At the r2SCAN+rVV10 level, wurtzite GaN with Zn on 12.5% of the cation sites and Si on 12.5% of the cation sites (stress-free, one quasi-random Ga36Zn6Si6N48 cell, lowest unconstrained path found for polarization reversal in 48 formula units) (remark: not checked against measurements) shows a polarization reversal barrier of 103.4 meV per formula unit.